Computed values

Compound, Space group, Method, Volume per atom [Å3/atom]
ScOsPdAl, F-43m, r2SCAN, 15.3
NaTiO2, "Pmmn, no. 59", r2SCAN, 10.6
KBaSb, "P6_3/mmc, no. 194", PBE, 39.5
Na13Zn4As3, "R3m, no. 160", PBE, 24.6